Computed values

With HSE06 ΔSCF on r2SCAN+rVV10 geometries, we obtain for a surface Hf atom (bonded to 6 O, and to O and C of the adsorbate; 1.6 Å below the adsorbate-free surface's top heavy atom) beside intact adsorbed CO2 on hydroxyl-covered monoclinic HfO2(-111) with OH densities of 2.3 nm⁻² (terminal) and 2.3 nm⁻² (bridging) (adsorbed at an areal density of 0.76/nm²) (remark: its lab check passed, but had no case like this; its calibration, in a metal, may not carry over; at best metastable, as a reacted form is lower; less sure for a transition metal in a compound) a core-level Hf 4f7/2 binding energy (from the vacuum level of the adsorbate-free surface, calibrated to one measured line) of 21.67 eV.